Simulation summary

compound	space group	case	theory	remark	result
amorphous In-Zn mixed oxide with a molar In-to-Zn ratio of 1:5	-	Zn atom (neighbours O at 1.93, 1.94 and 2.02 Å; H at 1.69 Å; nearest metal Zn at 2.70 Å; 1.69 Å from the defect) at an O vacancy holding one H (charge +1; as H on metal; the missing O was bonded to 1 In and 3 Zn; nearest metals Zn at 2.0 Å, Zn at 2.2 Å, In at 2.6 Å, Zn at 2.7 Å and Zn at 3.2 Å)	HSE06 on r2SCAN geometries	such values missed their lab check; a learned potential made the glass	C_Q(⁶⁷Zn) 12.7 MHz; quadrupolar asymmetry parameter ηQ 0.54
4H-SiC	P63mc	Be on Si's site next to interstitial O, 4H polytype, charge -1, spin 1/2, on the quasi-cubic site of Si, about Cs symmetry, nucleus: C with 4 Si at 1.85 to 1.90 Å, 2.82 Å from the atom with the most spin, mean of 2 alike	PBEsol on HSE06 geometries	-	carbon-13 contact hyperfine coupling 10.3 MHz; dipolar ¹³C hyperfine coupling constant T (A∥ = a_iso + 2T) 2.66 MHz; spin density integrated over the atom's Voronoi cell 0.023 electrons
H2S/zb-ZnS(110) (one molecule per top-layer Zn, 1/3 dissociated into SH and H)	-	band of the antisymmetric S-H stretch of hydrogen-bonded SH2 bonded to Zn (one mode per cell) at the reacting site after the step S-H* + MoO2Cl2 → S-MoO2Cl* + HCl, in-plane cell area of 1.2 nm²	rev-vdW-DF2	the product may have lower forms	vibrational frequency in the harmonic approximation 2221 cm-1
amorphous 2:3:1 indium-gallium-zinc oxide	-	Ga atom (with a share of the trapped electrons; neighbours O at 1.86, 1.87 and 1.97 Å; nearest metal Ga at 2.39 Å; 2.34 Å from the defect) at interstitial H (charge -1; as a hydroxyl; nearest metals Ga at 2.3 Å, Zn at 2.5 Å, In at 2.6 Å, Ga at 3.1 Å and In at 3.1 Å)	DFT (r2SCAN)	not checked against measurements; a learned potential made the glass; metals trap two of the electrons, and in HSE06 such forms are almost never as stable as charge +1; includes a lasting rearrangement of the glass; without the cell's charged background, about 0.2 eV higher per unit of positive charge; with the core hole its sign may differ	initial-state ΔBE(Ga 1s) vs. the Ga mean in the defect-free film -0.06 eV; initial-state gallium 1s core-electron binding energy minus that of the same atom without the defect -0.29 eV
TiSi2O6 with an amorphous structure	-	one Cl2 molecule	transition-state theory on r2SCAN on r2SCAN+rVV10 geometries	not checked against measurements; a learned potential made the glass; may hold only below about 10^3 Pa; for the intact gas, which may also react with the glass; uncertain by an order of magnitude or more; a real film may be far more permeable; in some cells counted from a lower form of the glass, or a lower path may be missing	log10 permeability in mol/(m s Pa) at 25 °C (dilute-gas limit, median of 5 cells) -55.8
Al7BN8	Cm	Ti interstitial defect, chemically ordered alloy	hybrid DFT (HSE06)	a lower state may be missing; the guest may have taken a host atom's site; this method missed its lab check on levels	zero-phonon energy for hole capture at a centre of charge +1 2.90 eV; reorganisation energy λ for hole capture by a centre of charge +1 0.76 eV; average phonon energy ⟨ħω⟩ for hole trapping at a defect of charge +1 85 meV; lower bound on the Huang–Rhys factor S for hole capture in charge state +1 8.9; classical NMP hole-capture barrier (initial charge state +1) 1.52 eV; free-to-bound emission peak (radiative hole capture, initial q = +1) 2.15 eV
amorphous Ga-Zn mixed oxide with a molar Ga-to-Zn ratio of 1:2	-	Ga atom (bonded to 5 O at 1.87 to 2.04 Å), quenched sample no. 4, free of defects	r2SCAN with semicore states	such values missed their lab check; a learned potential made the glass	⁷¹Ga quadrupole coupling constant (C_Q) -7.9 MHz
diamond-cubic germanium	Fd-3m	Co interstitial defect, charge state +1, 2 unpaired electrons, free-carrier scattering neglected, defect concentration 1 × 10²⁰ cm⁻³	PBEsol (partly with r2SCAN force constants) + T-matrix and Boltzmann transport	the same calculation in r2SCAN missed its lab check on dopants that give free carriers; leaves out scattering by the defect's spin or reorientation; the host's gap nearly or wholly closes in this functional; sensitive to a small gap between the defect's levels	lattice thermal conductivity κL at 300 K with the defect modeled as a massless force-constant perturbation 38.3 W m⁻¹ K⁻¹
hydroxylated monoclinic HfO2(-111), with 2.3 terminal OH and 2.3 bridging OH per nm²	-	surface Hf atom (bonded to 6 O, and to N of the adsorbate; 1.5 Å below the adsorbate-free surface's top heavy atom) beside the adsorbed product of the step O-W(NtBu)2(NMe2)* + H2O → O-W(NtBu)2(OH)* + HNMe2 (earlier: W(NtBu)2(NMe2)2 binds at O-H and loses NMe2 as HNMe2), coverage 0.76 per nm²	HSE06 ΔSCF on r2SCAN+rVV10 geometries	its lab check passed, but had no case like this; its calibration, in a metal, may not carry over; the product may have lower forms; less sure for a transition metal in a compound	Hf 4f7/2 BE (vs. E_vac of the adsorbate-free surface, one-point calibration to experiment) 21.56 eV
diamond cubic silicon	-	pair made of S at a substitutional site and an O interstitial defect, total spin moment of 0 μB in the +2 charge state and 1 μB in the +1 charge state	DD-r2SCAN	such values missed their lab check	FWHM at 0 K of the luminescence from electron capture by a centre of charge +2 0.05 eV
ZnO (P63mc) with V on 1.39% of the Zn sites (5.9×10²⁰ cm⁻³)	-	periodic array of neutral dopants, at the undoped r2SCAN lattice, no spin-orbit coupling	LAK on r2SCAN geometries	not checked against measurements	valence-band shift ΔEv relative to the undoped crystal, aligned at the host cores -0.027 eV; fraction of spectral weight preserved at the valence band edge 95 %; V character of the VBM 0.1 %; valence band edge spin splitting (minority minus majority) 0.002 eV; CBM shift upon doping, with host-core alignment 0.004 eV; band-unfolding weight of the CBM state 100 %
amorphous 2:1:1 indium-gallium-zinc oxide	-	O atom (bonded to 1 In and 3 Ga; 3.14 Å from the defect) at two interstitial H from a split H2 (charge 0; as one H on metal and a hydroxyl; the metals nearest to either H are In at 1.7 Å, Zn at 2.5 Å, Ga at 2.6 Å, In at 2.6 Å and Ga at 3.0 Å)	HSE06 on r2SCAN geometries	such values missed their lab check; a learned potential made the glass; the structure isn't a minimum in HSE06	¹⁷O QCC (C_Q) 1.90 MHz
Si–N bond-breaking reaction between H3PO4 and Si(OH)3-NHSiH3 (silicon nitride in the cluster approximation) under aqueous conditions	-	extra explicit waters: 4, etchant: 1 M, mechanism: associative	PBE0-D3(BJ)/SMD//B3LYP-D4	this method missed its lab check; ωB97M-V's Si-N barriers are far below those from measured etch rates	ΔG‡ at 25 °C (maximum rise in G from the reactants or any prior minimum) 39.7 kJ/mol; log10 of the pseudo-first-order Eyring rate constant per bond in s⁻¹ at 25 °C and 1 mol/L etchant 5.8
6-layer stack of BN in Ab Ca Bc Ca Ab Bc stacking	-	site order: bottom to top, uppercase = anion	r2SCAN+rVV10	-	unit-cell parameter frozen at the single-layer value 2.498 Å; potential step ΔV (upper minus lower vacuum) 125.2 mV; out-of-plane dipole moment per unit area P_2D (positive upward) 1.109 pC/m
bare Cu2O(111) surface	-	Si atom (bonded to N and 3 C) of intact adsorbed SiMe3(NMe2), adsorbate coverage of 0.81 per nm²	r2SCAN+rVV10	another termination may be more stable; the surface is metastable, as it has a lower form	Si-N bond distance 1.84 Å; smallest bonded Si–C distance 1.85 Å; maximum Si–C bond length 1.87 Å; perpendicular height above the outermost heavy atom of the adsorbate-free substrate 2.8 Å
(10-10) face of beta-Si3N4 carrying 4.5 NH2 and 4.5 NH groups per square nanometer	-	etch step (*N)Si(OH)3 + H2O(g) + H2O(g) → *NH + H2O(g) + Si(OH)4(g) (H2O breaking the last Si-N back bond, with a second H2O as the proton's relay; once the site has reacted with 2 H2O; the site also has a dative bond to *NH2), simulation cell of 1.32 nm²	transition-state theory on RPBE//r2SCAN+rVV10	r2SCAN+rVV10 missed its lab check on barriers; a barrierless path may exist; a higher saddle may lie on the way; a lower path may exist	base-10 logarithm of the first-order rate constant in s⁻¹ for reaction of the adsorbed reactant at 25 °C -2.1; base-10 logarithm of the first-order rate constant in s⁻¹ for reaction of the adsorbed reactant at 250 °C 4.1
one O2 molecule on free-standing monolayer 1H-MoS2 with a vacancy of one Mo and three of its S neighbours (cut from the upper face)	-	-	r2SCAN+rVV10	r2SCAN+rVV10 missed its lab check on the few such cases measured; the defect has reconstructed, with an atom moved to another site; one such state, which may not be the lowest	dissociative chemisorption energy relative to the free gas molecule -4.07 eV
hydroxylated hexagonal La2O3(0001) at a coverage of 10.0 OH per nm²	-	band of the O-H stretch of weakly hydrogen-bonded OH bonded to three La (the lower in wavenumber of 2 such; one mode per cell), in-plane cell area of 1.2 nm²	DFT (PBEsol)	not checked against measurements; one of several forms of this termination	per-cell infrared absorption intensity for light polarized normal to the surface 4.6 km/mol
(NH2 + H)/GaN(10-10) (1 NH2 per top Ga site, 1 H per top N site)	-	etch step *Ga + *NH2 + HCl(g) + H2O(g) → *Ga-Cl + H2O(g) + NH3(g) (HCl turning NH2 into NH3, with H2O as the proton's relay), simulation cell of 0.99 nm²	r2SCAN+rVV10	not checked against measurements; a higher saddle may lie on the way; a lower path may exist; the saddle covers only a later part of the step	activation energy relative to the start of the reaction path 1.16 eV; ETS (relative to separated reactants) -1.06 eV
(110) surface of MgF2	-	ligand transfer F* + GaCl3 → Cl* + GaFCl2, which hands Cl to a top Mg atom (originally bonded to 5 F), surface area of 1.58 nm² per cell	rev-vdW-DF2//r2SCAN+rVV10	not checked against measurements; the ligand ends on another atom	net reaction energy including product desorption, relative to the separated reactants 0.75 eV
borosilicate glass with four B to 15 Si (modelled as Si30B8O72)	-	one CO2 molecule, at one cell's lowest site, centred 2.8 Å from the nearest atom of the undisturbed glass, closest contact C to O 2.84 Å	rev-vdW-DF2 on r2SCAN+rVV10 geometries	not checked against measurements; the glass is a bond-switching model	solution energy (relative to the free gas, negative if bound) -0.43 eV
amorphous SiBCN with 8% H (modelled as Si28B24N54C8H10)	-	reaction B-C + HBr → B-Br + H-C of one molecule with one B-C bond, at one 1.55 Å bond picked as typical, with the attacked B bonded to 2 N and 1 C, and the leaving C to 2 B and 2 Si at angles of 99°, 111° and 118° to the bond, in the product	r2SCAN+rVV10	the glass is a bond-switching model; the molecule splits at another bond first	interatomic distance from the attacked B center to the leaving-group C 2.62 Å; distance of the molecule's bromine atom from the attacked boron atom 1.94 Å; d(Br_molecule–H_transferred) 2.96 Å; distance of the transferred hydrogen atom from the leaving carbon atom 1.06 Å
glassy InGaZnO4	-	Ga atom (bonded to 4 O; 3.87 Å from the defect) at an O vacancy with one H 2.1 Å away (charge -1; as H on metal; the missing O was bonded to 1 Ga and 2 Zn; the metals nearest to the vacant site are Zn at 1.4 Å, Ga at 1.6 Å, Zn at 2.8 Å, Zn at 3.4 Å and Zn at 3.6 Å)	DFT (r2SCAN)	not checked against measurements; a learned potential made the glass; metals trap two of the electrons, and in HSE06 such forms are almost never as stable as charge +1; without the cell's charged background, about 0.2 eV higher per unit of positive charge; with the core hole its sign may differ	initial-state ΔBE(Ga 1s) vs. the Ga mean in the defect-free film -0.01 eV; initial-state gallium 1s core-electron binding energy minus that of the same atom without the defect -0.26 eV
bare Ir(111)	-	band of the C-H stretch of CH bonded to two C and Ru (the higher in wavenumber of 2 such; 6 modes per cell) at the reacting site after the step Ru(EtCp)2 → C14H17Ru* + H* (Ru(EtCp)2 dissociates at a C-H bond of an ethyl's CH3), 1.0 nm² cell	r2SCAN+rVV10	not checked against measurements; the product may have lower forms	per-cell infrared absorption intensity for light polarized normal to the surface 6.7 km/mol
SiH3CH3* dissociation to SiH2CH3* and H* on the Ni/Si-terminated NiSi(111) surface at a preadsorbed CO coverage of 8.6 nm⁻²	-	in-plane cell area 1.16 nm²	harmonic transition-state theory on optB88-vdW//rev-vdW-DF2	the same calculation in rev-vdW-DF2 missed its lab check on clean surfaces' barriers; the surface itself rearranges	log₁₀ of the forward rate constant kf (s⁻¹) at 200 °C 0.2; log₁₀ of the forward rate constant kf (s⁻¹) at 300 °C 2.1; log₁₀ of the forward rate constant kf (s⁻¹) at 400 °C 3.4; common logarithm of the reaction probability per surface collision from the gas phase at 300 °C, layer blocking not included -9.4
reaction cyclo[CH2CH2CH2CH2CH]* → cyclo[CH2CH2CH2CHCH]* + H* on Mo/N-terminated β-Mo2N(001)	-	-	optB88-vdW//rev-vdW-DF2	not checked against measurements	ΔE of reaction with adsorbates at infinite separation -0.29 eV
RhAl (rhodium aluminide)	Pm-3m	stretched along [110], otherwise unconstrained	RPBE	past the first instability in r2SCAN	Cauchy stress at 10% tensile strain 19.8 GPa; Cauchy stress at 12.5% tensile strain 22.9 GPa; Cauchy stress at 15% tensile strain 25.1 GPa; Cauchy stress at 17.5% tensile strain 26.7 GPa; Cauchy stress at 20% tensile strain 27.8 GPa; Cauchy stress at 22.5% tensile strain 28.3 GPa
calcium and tin co-doped AlN, hexagonal BN-like polymorph with planarity enforced, 8.33% and 8.33% of cation sites respectively	-	unstressed, disorder represented by a single Al40Ca4Sn4N48 quasirandom cell	DFT-LDA	not checked against measurements	cell parameter a 3.362 Å; c 4.252 Å
oxidative addition reaction Mo(CH2CHCHCH2)2 + SiH2Cl2 → Mo(CH2CHCHCH2)2(SiH2Cl)Cl in the gas phase	-	-	PBE0-D3(BJ)//ωB97X-D3(BJ)	the same calculation in ωB97M-V missed its lab check on transition metals' reaction enthalpies	298 K reaction enthalpy -126.9 kJ/mol
(CH3)2NNH2 adsorbed on Mo(110) precovered with 2.3 (EtCp) per nm²	-	1.75 nm² cell	optB88-vdW//rev-vdW-DF2	the same calculation in rev-vdW-DF2 missed its lab check on clean surfaces; the clean surface's cell may differ in width	E_ads − E_ads(clean surface), positive if weaker 0.80 eV
hydroxylated α-cristobalite SiO2(101) (single silanols, 4.9 OH/nm²)	-	surface O atom (bonded to H and Si, and to Ni of the adsorbate; 0.3 Å below the adsorbate-free surface's top heavy atom) beside the adsorbed product of the step O-Ni(C5H5)* + H2S → O-Ni(SH)* + CpH (earlier: NiCp2 binds at O-H and loses Cp as CpH), adsorbate coverage of 0.61 per nm²	r2SCAN on r2SCAN+rVV10 geometries	the product may have lower forms	ground-state Bader charge of O -1.40 e; QTAIM charge of O in the presence of the core hole, including the hole's charge -0.89 e
bare InP(110)	-	N atom (bonded to 2 C and Hf; one of 2 alike) of intact adsorbed HfCp(NMe2)3, coverage 0.68 per nm²	r2SCAN ΔSCF on r2SCAN+rVV10 geometries	not checked against measurements	N 1s core-level shift (CLS) vs. N bonded to 2 C and Hf in gas-phase CpHf(NMe2)3, averaged over 3 such atoms 0.44 eV; initial-state component of the N 1s core-level shift (CLS) with respect to N bonded to 2 C and Hf in the free HfCp(NMe2)3 molecule, averaged over the 3 such atoms 1.46 eV; final-state (screening) part of the N 1s shift relative to N bonded to 2 C and Hf in gaseous HfCp(NMe2)3, a mean over 3 such atoms -1.02 eV